Computed values

MoCo (space group R-3m), +0.75% biaxial strain in the (0001) plane | EAM (force field) | volume per atom: 14.2 A^3/atom
Ag2CuSn (space group Pmm2, orthorhombic) | PW91 | mean density of states in a window of roughly ±0.2 eV centred on EF: 0.273 states/eV per atom